a lone cobalt adatom on a pseudomorphic Au monolayer film on Ru(0001) was studied in r2SCAN+rVV10 (remark: the added element's arrangement is assumed), where its nearest-neighbor Au distance at the saddle point of the minimum-barrier hop equals 2.51 Å, its saddle-point height over the outermost atom of the clean surface, lowest-energy hopping path equals 1.99 Å, its Bader charge at the saddle point for the most favorable hop equals 0.46 e and its absolute Hirshfeld spin moment of the adatom at the saddle point of the easiest hop equals 2.18 Bohr magnetons.